PbMgZn<sub>2</sub>Te<sub>4</sub> (space group P3m1) was studied in DFT-PBEsol (remark: without LO-TO splitting), where its ω<sub>max</sub>(Γ) equals 263 cm^-1.